Formula & Space group & Case & Theory & Remark & Result \\
\hline
Ca6PdAu5(010) slab & Cmmm & d_slab = 7.5 Å & HISS & - & work function φ 2.9 eV \\
LaCuIn2(001) slab & Cmcm & d_slab = 10.9 Å & HISS & doubtful: it includes the strain energy of another functional's geometry & γ_surf 1.1 J/m2 \\